Sb(0001) on VB(101) (CrB structure) by r²SCAN+rVV10 -> work of separation 1.53 J/m2, θ_c 0 degrees, interfacial distance 1.73 Å
Sn (100)/MgTiO₃ (0001) interface by r²SCAN+rVV10 (remark: this method failed a lab check: a work of adhesion's change between two substrates) -> work of separation 0.60 J/m2, work of adhesion (capped at twice the metal surface energy) 0.60 J/m2, θ_c 90 degrees